| Compound | System | Functional | Remark | Leading-edge position of the O K-edge XAS at σ_abs = 0.25 Mb [eV] | E_centroid (O K-edge XAS, 528–548 eV) [eV] | O K-edge XAS peak position (1st of 3 peaks) [eV] | Energy of the 2nd of 3 peaks in the O K-edge XANES [eV] | E_peak (O K-edge absorption, peak 3 of 3) [eV] |
|---|---|---|---|---|---|---|---|---|
| InGaZnO4 in a low-density amorphous state at 5.24 g/cm³ | O atom (neighbours Ga at 1.90 Å (which has 4 O), Ga at 1.96 Å (3 O), Ga at 1.99 Å (4 O); 2.03 Å from the defect) at an O vacancy (charge 0; the missing O was bonded to 2 Ga and 1 Zn; nearest metals Ga at 1.7 Å, Ga at 1.8 Å, Zn at 1.9 Å, Zn at 2.9 Å and Zn at 3.6 Å), broadening width 1 eV, energies corrected to reproduce the experimental peak in ZnO | LAK with a full core hole on r2SCAN geometries | such values missed their lab check; a learned potential made the glass | 531.92 | 538.38 | 534.3 | 536.8 | 547.2 |